Simulation summary

| formula | case | functional | remark | activation barrier with respect to the separately adsorbed reactants [eV] |
|---|---|---|---|---|
| 1,5-cyclooctadiene* + O* → cyclo[CH2CH2CHCHCH2CHCHCH]* + OH* over Pt(111) | cod: 1,5-cyclooctadiene | RPBE//rev-vdW-DF2 | - | 1.06 |
| the reaction Hf(NH2)F4* + H* → Hf(NH2)F3* + HF* on Hf/N-terminated HfN(100) | - | r2SCAN+rVV10//rev-vdW-DF2 | the same calculation in rev-vdW-DF2 missed its lab check; a much lower path may exist; the path's real top is probably higher; probably too high; only an estimate, as no saddle converged; a reactant or product has no intact minimum | 4.60 |
| Ru(acac)3* + H* → Ru(acac)2* + Hacac* step on ruthenium (10-15) | Hacac: acetylacetone (enol), acac: acetylacetonate | optB88-vdW//rev-vdW-DF2 | the same calculation in rev-vdW-DF2 missed its lab check; the path may rise further; the barrier may be far too high, as the path may not begin at the reactant's lowest pose; only an estimate, as no saddle converged | 0.53 |
| the reaction HI* + O* → OH* + I* on Si/Ti-terminated Ti5Si3(0001) | - | optB88-vdW//rev-vdW-DF2 | the same calculation in rev-vdW-DF2 missed its lab check; the program warned about an electronic state; an adsorbed atom has sunk below the surface; the barrier may be far too high, as the path may not begin at the reactant's lowest pose | 0.75 |
| surface step Rh(CH2CHCH2)(CO)2* + O* → Rh(CH2CHCH2)(CO)* + CO2* on an Rh(111) slab carrying 7.9 preadsorbed O atoms per nm² | 1.01 nm² cell | optB88-vdW//rev-vdW-DF2 | the same calculation in rev-vdW-DF2 missed its lab check on clean surfaces' barriers; the layer rearranges into a higher form than its reference, and a lower one may exist; the search may have missed a lower arrangement of the layer | 1.34 |
| reaction Ir(CH2CHCHCH2)(Cp)* + O* → Ir(CH2CHCHCH2)* + cyclo[CH(O)CHCHCHCH]* on Ir(211) | - | r2SCAN+rVV10//rev-vdW-DF2 | the same calculation in rev-vdW-DF2 missed its lab check; the path may rise further; a lower minimum lies just before the saddle; only an estimate, as no saddle converged | 2.40 |